{"compound": "Sr2MgWO6", "space_group": "I4/m", "system": "ion: Fe3+, site: Mg", "method": "a hybrid's calculation of iron's light (HSE06 ΔSCF on r²SCAN+U's structure)", "energy of Fe³⁺'s emission [eV]": 1.15}
{"compound": "monoclinic La6Ti5TcSb5AsO36", "space_group": "No. 5", "method": "DFT-r2SCAN", "remark": "the magnetic order is undecided", "magnetic moment [μB per atom]": 0.06}
{"compound": "triclinic V2W2O11", "space_group": "No. 2", "method": "r²SCAN+D4", "density [g/cm³]": 5.58, "energy above competing phases [meV/atom]": 16}
{"compound": "Ba16PbPt7O24", "space_group": "Amm2", "method": "DFT-r2SCAN", "formation energy [eV per atom]": -2.19}
{"compound": "rhombohedral Cs4Rb10Si4Te3F24", "space_group": "No. 166", "method": "DFT-HSE06", "calculated least direct gap [eV]": 3.18, "calculated band gap with spin-orbit coupling [eV]": 2.80}
{"compound": "K3SrTeBr3", "space_group": "P4/mmm", "method": "DFT-HSE06", "calculated least direct gap [eV]": 3.21}
{"compound": "tetragonal silicon(IV) selenide (SiSe2)", "space_group": "No. 122", "system": "B replacing Si (B_Si)", "method": "r²SCAN, against HSE06's band edges", "defect's acceptor level, above the valence-band top [eV]": 2.24, "defect's deepest level, from the nearer band edge [eV]": 1.51}
{"compound": "tetragonal SrBi2O2F4", "space_group": "No. 139", "method": "r²SCAN+rVV10", "calculated band gap [eV]": 3.32}
{"compound": "rhombohedral YAl(BO3)2", "space_group": "No. 148", "method": "DFT-r2SCAN", "shear modulus [GPa]": 87, "Young's modulus [GPa]": 225}
{"compound": "tetragonal TiWAl2(100)", "space_group": "No. 139", "method": "DFT-r2SCAN", "surface energy [J/m²]": 2.06}
{"compound": "Ba4Sr12LaSbS16", "space_group": "P-1", "method": "r²SCAN+rVV10", "bulk modulus [GPa]": 51}
{"compound": "monoclinic yttrium oxysulphate (Y2O2(SO4))", "space_group": "No. 15", "method": "DFT-HSE06", "calculated band gap [eV]": 7.00}
{"compound": "orthorhombic Ti2CN", "space_group": "No. 51", "method": "DFT-r2SCAN", "magnetic moment [μB per atom]": 0.00}
{"compound": "Sr2CaAl2N4", "space_group": "C2/c", "method": "DFT-r2SCAN", "volume [Å³ per atom]": 14.5}
{"compound": "orthorhombic Ba7Al2Bi", "space_group": "No. 36", "method": "DFT-r2SCAN", "bulk modulus [GPa]": 15}
{"compound": "rhombohedral Li6LaSb3", "space_group": "No. 166", "method": "DD-r²SCANH with spin-orbit coupling", "calculated band gap [eV]": 0.62}